First-principles data

[RPBE//r2SCAN+rVV10] pristine p(2×2)-reconstructed Si0.5Ge0.5(100) slab with tilted dimers after HF adsorption at 6.5 per nm², removal of one surface atom as GeF4(g), A = 1.23 nm² per surface cell (remark: not checked against measurements; a rebuilt layer, which a real surface needn't reach; an upper bound; one random arrangement of the alloy): lowest removal energy found among the sites, with any ligands supplied by the surface = 5.91 eV
[rev-vdW-DF2//r2SCAN+rVV10] F-passivated Si(111) slab, one F per top Si atom, with 5.2 F per square nanometre adsorbed on it, removal of one surface atom as SiF4(g), A = 1.15 nm² per surface cell (remark: not checked against measurements; a rebuilt layer, which a real surface needn't reach; an upper bound): lowest removal energy found among the sites, with any ligands supplied by the surface = 1.69 eV